Simulation summary

formula & symmetry & theory & inversion energy by r2SCAN (negative if inverted) [eV] \\
\hline
half-Heusler HfCoBi & F$\bar{4}$3m & r2SCAN with spin-orbit coupling & 1.87 \\
CsRbSn2Bi2 & P-6m2 & r2SCAN with spin-orbit coupling & -0.58 \\